an adsorbed Ag monomer on compressively strained Ru(0001) (1.5%, biaxial) was studied in r2SCAN+rVV10 (remark: the program warned about an electronic state), where its nearest-neighbor Ru distance at the saddle point of the minimum-barrier hop equals 2.66 Å, its transition-state height above the clean surface's topmost atom, for the lowest-barrier hop equals 2.27 Å, its net atomic charge from Bader analysis at the saddle of the easiest hop equals 0.06 e and its magnitude of the adatom's Hirshfeld spin moment at the transition state of the lowest-barrier hop equals 0.00 Bohr magnetons.